PdAlTe4 (C2/m) was studied in r2SCAN+rVV10, where its width of hyperbolic range equals 0.00 eV and its mean interband ε2 from 800 to 2500 nm equals 41. La3Zn2In (P4/mmm) was studied in r2SCAN, where its width of hyperbolic range equals 0.00 eV and its mean interband ε2 from 800 to 2500 nm equals 33. Within r2SCAN, BaPtCuZn (R3m) is found to have a width of hyperbolic range of 0.00 eV and a mean interband ε2 from 800 to 2500 nm of 33. Pd2SnTe3 (P-3m1) was studied in r2SCAN+rVV10, where its width of hyperbolic range equals 0.00 eV and its mean interband ε2 from 800 to 2500 nm equals 50. Within r2SCAN, Y3CuAu3 (Imm2) is found to have a width of hyperbolic range of 0.00 eV and a mean interband ε2 from 800 to 2500 nm of 43. Within r2SCAN, Ti2Pd9Cu (P4/mmm) is found to have a width of hyperbolic range of 0.00 eV and a mean interband ε2 from 800 to 2500 nm of 36. CaGaSn (P3m1) was studied in r2SCAN, where its width of hyperbolic range equals 0.13 eV and its mean interband ε2 from 800 to 2500 nm equals 6.9. InGaSn6 (P4/mmm) was studied in r2SCAN, where its width of hyperbolic range equals 0.00 eV and its mean interband ε2 from 800 to 2500 nm equals 55.